Simulation summary

Q: What does r2SCAN+rVV10 give for scandium gallium aluminum oxide (ScGa₂AlO₆) (R3) (remark: doubtful: it includes the strain energy of another functional's geometry)?
A: The formation energy is -2.88 eV/atom.

Task: estimate the PET-MAD-S 1.6+D3(BJ) (machine-learned potential) result for a sheet of In4Ga2Se5S (Cm) (2 layers).
Answer: cleavage energy 0.30 J/m2